r²SCAN+rVV10 with HSE06 band edges run on CaAl2Si2-type BaCd2As2 (P-3m1), O on As's site, in the growth that favours it most (remark: further charges may be stable) finished: formation energy with Fermi level in mid gap = 1.79 eV
DFT-HSE06 run on Ga2SrGe2O8 (P21/c), Ga_Sr finished: transition level above valence band (+1/0) = 2.97 eV, transition level below conduction band (+1/0) = 2.18 eV, transition level above valence band (0/-1) = 3.30 eV, transition level below conduction band (0/-1) = 1.84 eV